Calculated properties

Formula, Space group, System, Functional, Remark, CBM effective mass [mₑ], lab value
monoclinic Y₂SrSe₂S₂, P2/m, 1 + 1 superlattice, MS2, -, 0.45, -
orthorhombic GeSeS, Pmmn, 4 + 4 superlattice, r²SCAN, -, 0.21, -
LaYAl2O6, P4/mmm, 1 + 1 superlattice, r²SCAN, -, 0.51, -
SrCaMgH6, P3m1, 1 + 1 superlattice, HSE06, -, 0.43, -
tetragonal titanium orthosilicate, I4₁/amd, -, r²SCAN, doubtful, 4.84, -
triclinic InHSe, P-1, -, mBEEF, -, 0.28, -
tetragonal gallium monophosphide, P4₂/mnm, -, HSE06, -, 0.27, "GaP (F-43m): electron mass = 0.254 m_e (n-type, cyclotron mass, B along [100], pulsed-field cyclotron resonance)"
fergusonite lutetium orthoniobate, C2/c, -, HSE06, doubtful, 1.41, -
monoclinic ZrCeSr₂N₄, P2/c, 2 + 2 superlattice, r²SCAN, doubtful, 0.53, -
trigonal Mg₂PbSnSe₂Te₂, P3m1, 1 + 1 superlattice, GLLB-SC, doubtful, 0.38, -
Ti2Fe3As2, R3m, -, PBEsol, doubtful, 2.67, -
orthorhombic lead hafnium oxide, Amm2, -, PBEsol, -, 0.33, -
rhombohedral ordered CsPbAs₀.₅P₀.₅, R3m, 1 + 1 superlattice, TASK, -, 0.28, -
monoclinic ordered CsAuTe₀.₅Se₀.₅, C2/m, 2 + 2 superlattice, r²SCAN, doubtful, 0.38, -
monoclinic ordered In₀.₅Ga₀.₅P₀.₅As₀.₂₅Sb₀.₂₅, C2, 1 + 1 superlattice, r²SCAN, -, 0.05, -
tetragonal CdSiN₂, I-42d, -, r²SCAN, -, 0.32, -